ZnMnTeO₆ [P4₂nm] was studied in r²SCAN+U, where its ρ equals 6.09 g cm⁻³ and its E_hull (compound itself excluded from the hull) equals 10 meV atom⁻¹.